Relaxed structures from a DFT study of F on N's site next to Sc on Ga's site in GaN (P63mc)

They can include metastable forms and reference structures, such as a clean host or a free molecule. Learned potentials proposed many of the starting structures, and made any amorphous part.

A periodic cell (FGa77N77Sc), relaxed in r2SCAN:
156
Lattice="11.1433 -2.7573 5.1844 -1.5919 -8.2718 10.3687 6.3676 -5.5145 -10.3687" pbc="T T T"
N 7.959 -6.435 -8.409
Ga 6.358 -7.358 -7.794
N 6.347 -7.369 -5.848
N 9.568 -7.364 -5.84
N 12.732 -7.337 -5.797
N 4.772 -4.597 -5.833
Ga 7.955 -6.486 -5.259
Ga 6.362 -9.205 -5.195
Ga 4.768 -6.434 -5.196
Ga 11.14 -6.422 -5.177
N 7.941 -6.496 -3.311
N 6.368 -3.672 -3.256
N 6.362 -9.213 -3.244
N 9.549 -9.2 -3.232
N 12.727 -9.183 -3.222
N 15.913 -9.189 -3.23
N 4.766 -6.428 -3.246
N 11.133 -6.415 -3.222
N 3.201 -3.679 -3.223
Ga 7.994 -4.607 -3.013
Ga 4.77 -10.118 -2.594
Ga 7.96 -10.116 -2.592
Ga 11.142 -10.114 -2.588
Ga 14.319 -10.108 -2.595
Ga 6.336 -7.377 -2.63
Ga 9.559 -7.366 -2.591
Ga 15.911 -7.352 -2.6
Ga 12.729 -7.344 -2.587
Ga 4.789 -4.601 -2.566
F 8.81 -5.046 -1.331
N 6.296 -7.391 -0.684
N 6.365 -12.87 -0.633
N 4.764 -10.126 -0.642
N 7.957 -10.116 -0.638
N 11.157 -10.132 -0.638
N 14.324 -10.111 -0.642
N 3.168 -7.352 -0.641
N 9.608 -7.417 -0.642
N 12.749 -7.347 -0.634
N 4.813 -4.585 -0.623
N 11.159 -4.558 -0.6
N 3.186 -1.84 -0.632
Ga 4.773 -11.955 0.005
Ga 7.959 -11.953 -0.001
Ga 11.15 -11.961 -0.003
Ga 14.325 -11.948 -0.001
Ga 6.352 -9.207 -0.014
Ga 9.569 -9.217 0.001
Ga 12.733 -9.19 -0.002
Ga 4.75 -6.424 -0.001
Sc 7.922 -6.351 -0.023
Ga 11.158 -6.43 -0.001
Ga 14.333 -6.431 0.008
Ga 3.213 -3.679 0.002
Ga 1.597 -0.922 0.003
Ga 6.542 -3.711 0.055
N 11.15 -11.946 1.948
N 6.361 -9.181 1.94
N 9.551 -14.699 1.951
N 4.774 -11.947 1.959
N 7.958 -11.942 1.956
N 14.328 -11.947 1.953
N 3.181 -9.187 1.951
N 9.559 -9.19 1.954
N 12.734 -9.189 1.952
N 1.59 -6.434 1.955
N 4.772 -6.43 1.957
N 7.959 -6.427 2.033
N 11.151 -6.433 1.958
N 3.178 -3.68 1.954
N 9.558 -3.678 2.002
N 6.335 -3.649 2.043
Ga 6.368 -12.867 2.585
Ga 9.56 -12.865 2.572
Ga 12.737 -12.865 2.594
Ga 4.774 -10.102 2.58
Ga 7.958 -10.092 2.569
Ga 11.146 -10.111 2.593
Ga 14.322 -10.108 2.59
Ga 3.182 -7.35 2.595
Ga 6.356 -7.351 2.613
Ga 9.562 -7.353 2.607
Ga 12.746 -7.353 2.596
Ga 1.591 -4.595 2.59
Ga 4.765 -4.59 2.61
Ga 7.934 -4.574 2.629
Ga 11.16 -4.601 2.607
Ga 3.194 -1.844 2.579
Ga 6.357 -1.823 2.619
N 9.572 -12.868 4.519
N 12.737 -12.864 4.547
N 4.777 -10.1 4.533
N 7.961 -10.079 4.514
N 11.141 -10.11 4.547
N 3.184 -7.352 4.549
N 12.748 -7.35 4.548
N 1.592 -4.596 4.543
N 14.322 -15.623 4.56
N 6.373 -12.87 4.556
N 1.603 -10.107 4.553
N 6.361 -7.353 4.561
N 9.561 -7.349 4.558
N 4.77 -4.603 4.565
N 7.956 -4.588 4.578
N 11.147 -4.595 4.558
Ga 4.753 -11.932 5.136
Ga 8.004 -11.915 5.097
Ga 12.732 -14.698 5.196
Ga 11.149 -11.946 5.188
Ga 14.325 -11.945 5.182
Ga 3.188 -9.186 5.192
Ga 6.367 -9.188 5.184
Ga 9.557 -9.184 5.182
Ga 12.73 -9.187 5.186
Ga 1.595 -6.432 5.188
Ga 4.772 -6.435 5.198
Ga 7.96 -6.432 5.184
Ga 11.155 -6.435 5.187
Ga 3.184 -3.684 5.187
Ga 6.359 -3.669 5.192
Ga 9.55 -3.677 5.19
N 8.006 -11.903 7.033
N 12.731 -14.698 7.146
N 11.144 -11.947 7.144
N 3.195 -9.199 7.144
N 6.366 -9.193 7.135
N 9.555 -9.187 7.136
N 1.593 -6.44 7.141
N 4.775 -6.439 7.148
N 7.956 -6.434 7.139
N 11.142 -6.438 7.137
Ga 12.735 -12.862 7.784
Ga 9.545 -12.849 7.798
Ga 1.603 -10.113 7.787
Ga 4.786 -10.111 7.802
Ga 7.961 -10.101 7.754
Ga 11.145 -10.108 7.78
Ga 0.001 -7.354 7.783
Ga 3.185 -7.359 7.785
Ga 6.368 -7.355 7.779
Ga 9.548 -7.351 7.773
N 4.775 -10.11 9.742
N 7.956 -10.105 9.712
N 11.149 -10.105 9.734
N 3.182 -7.356 9.736
N 6.375 -7.36 9.73
N 9.545 -7.359 9.726
Ga 7.953 -11.884 10.433
Ga 11.161 -11.941 10.386
Ga 3.191 -9.203 10.37
Ga 6.356 -9.193 10.373
Ga 9.557 -9.19 10.367
N 11.156 -11.948 12.338
N 6.367 -9.19 12.329
N 9.548 -9.2 12.321
Ga 7.955 -10.098 12.983
